the transition state of the gas-phase abstraction CrO2Cl2 + SiH3 → CrO2Cl + SiH3Cl, doublet path by ωB97X-D3(BJ) => Cr-Cl distance (breaking bond) 2.12 Å, Cr-Cl Mayer bond order (breaking bond) 0.97, Si-Cl distance (forming bond) 3.08 Å, Si-Cl Mayer bond order (forming bond) 0.11